Q: What does PBEsol give for Hf4C3N in Cmmm (-1.5% uniaxial strain along [100])?
A: The longest center-to-vertex distance in the Hf coordination polyhedron is 2.299 angstrom and the ⟨ε⊥⟩ is 0.300 %.

Q: What does r2SCAN+rVV10 give for Ta2WCN2 in Amm2?
A: The density of electronic states g(E) within roughly 0.2 eV on either side of the Fermi level is 0.120 states/eV per atom.

Task: estimate the PBE+D3 result for K2SeBr6 in Fm-3m, cubic.
Answer: theoretical band-gap energy 1.61 eV

Q: What does PBE give for HfZrCN in P-6m2, hexagonal (under biaxial strain of -2% in the (0001) plane)?
A: The electronic DOS g(EF) is 0.258 states/eV per atom, the energy difference ΔE with respect to the unstrained lattice is 18.52 meV/atom and the mean biaxial stress (tension positive) is -12.00 GPa.

Q: What does rSCAN give for WMo2Si6 in C222, orthorhombic ((010) plane strained biaxially by +3%, remaining dimensions unchanged)?
A: The energy difference ΔE with respect to the unstrained lattice is 39.95 meV/atom and the mean biaxial stress (tension positive) is 14.94 GPa.

Task: estimate the r2SCAN result for rutile WO2 in P42/mnm (on the lattice of IrO2).
Answer: density of electronic states g(E) within roughly 0.2 eV on either side of the Fermi level 0.875 states/eV per atom, second-order elastic constant C11 223.9 GPa, second-order elastic constant C12 468.1 GPa, second-order elastic constant C13 402.5 GPa, second-order elastic constant C33 295.8 GPa and second-order elastic constant C44 3.59 GPa

Task: estimate the PBEsol result for WNb2VO8 in Pm, monoclinic (remark: doubtful).
Answer: density of electronic states g(E) within roughly 0.4 eV on either side of the Fermi level 0.470 states/eV per atom

Task: estimate the PET-OMAD-S (machine-learned potential) result for LiMgSn in P63/mmc (remark: without LO-TO splitting).
Answer: maximum zone-center phonon frequency (no LO-TO splitting) 295 1/cm

Task: estimate the PBEsol result for PbZrO3 in Pm-3m (on the lattice of PbTiO3).
Answer: directional harmonic mean hole mass ⟨1/mh*⟩⁻¹ 0.371 m₀

Q: What does PBEsol give for Ba2Zr2Ti3O12 in R-3, rhombohedral (+1.5% [11-20] uniaxial strain)?
A: The energy difference ΔE with respect to the unstrained lattice is 1.681 meV/atom and the longitudinal stress in uniaxial tension (+) or compression (−) is 2.970 GPa.

Task: estimate the PBE result for Na4AsBr in I4/mmm, tetragonal (under biaxial strain of -1% in the (001) plane).
Answer: energy difference ΔE with respect to the unstrained lattice 1.270 meV/atom and mean biaxial stress (tension positive) -0.432 GPa

Task: estimate the r2SCAN result for Hf3TiO8 in Amm2 (remark: doubtful).
Answer: directional harmonic mean hole mass ⟨1/mh*⟩⁻¹ 1.481 m₀